Simulation summary

rhombohedral Ag6Cu (R-3, No. 148), (11-20) surface, film thickness 11.2 Å
functional: vdW-DF2
DOS within ~0.2 eV of E_F: 0.292 states/eV per atom

orthorhombic MgPd3O6 (Cmmm, No. 65), Ir_Pd center (6-fold site), substitution level 1/12
functional: PBE0
calculated widest band gap in the vicinity of the Fermi level: 1.889 eV
calculated gap between the highest occupied and lowest unoccupied levels: 1.889 eV
total magnetization of the cell: 1 μB
maximum spin magnetic moment on a single atom: 0.712 μB